DFT results

With MACE-MPA-0 (machine-learned potential), we obtain for Ti3MnCr4 (space group Im-3m) a Ti₃Cr₅–Ti₃Mn₅ mixing energy (Im3̄m endmembers as reference) of 15.48 meV per atom, a Voigt-Reuss-Hill Poisson ratio ν_VRH of 0.341, a speed of sound (longitudinal, polycrystalline) of 5.582 km/s, a shear sound speed (polycrystalline) of 2.741 km/s and a θ_D from elastic constants of 385.3 K.
Calculations on a (010)-oriented surface of ZrO₂ (space group C2/m) (10.4 Å film) with DFT-HSE06 yield an ionization energy of 6.67 eV.
Calculations on Mn incorporated on the Pt sublattice (MnPt) in B20 PtAl (space group P2₁3) (12.5% Mn) with MS1 yield a DOS within ~0.4 eV of E_F of 0.241 states/eV per atom, an electron spin polarization in an energy window around E_F of -50.50 %, a total spin moment per cell of 3.756 μ_B and a maximum local spin moment of 3.591 μ_B.
Calculations on As substituting for S (site 6 of 7) in TiMo3S7Se (space group Pm) (1 in 28) with r2SCAN+D3(BJ) yield a DOS within ~0.4 eV of E_F of 0.289 states/eV per atom.